{"compound": "the transition state for diffusion of Si into the Al-terminated θ-CuAl2(001) surface", "system": "1.4 Si atoms/nm², between its most stable site on the surface and that 2.15 to 5 Å deep", "method": "rev-vdW-DF2", "remark": "rough, as the saddle is mainly a motion of other atoms; the saddle leads to a state with a displaced host atom", "vibrational frequency of Si in the fixed host (lower of two modes across the path) [cm⁻¹]": 247, "vibrational frequency of Si in the fixed host (higher of two modes across the path) [cm⁻¹]": 300}
{"compound": "subsurface interstitial Si under the Al-terminated γ-TiAl(110) surface", "system": "indices of the four-atom cell, 1.5 Si atoms/nm², most stable site 2.15 to 5 Å deep", "method": "rev-vdW-DF2", "remark": "a whole plane shifted sideways, so it may depend on the slab's size; metastable, as a structure with a displaced host atom lies over 1 eV lower", "vibrational frequency of Si in the fixed host (lowest of three modes) [cm⁻¹]": 329, "vibrational frequency of Si in the fixed host (middle of three modes) [cm⁻¹]": 364, "vibrational frequency of Si in the fixed host (highest of three modes) [cm⁻¹]": 432}
{"compound": "saddle-point configuration for an inward Si hop at the Cu(100) surface", "system": "1.7 Si atoms/nm², between its most stable site on the surface and that 2.15 to 4.3 Å deep", "method": "rev-vdW-DF2", "remark": "a whole plane shifted sideways, so it may depend on the slab's size; the saddle leads to a state with a displaced host atom", "vibrational frequency of Si in the fixed host (lower of two modes across the path) [cm⁻¹]": 349, "vibrational frequency of Si in the fixed host (higher of two modes across the path) [cm⁻¹]": 359}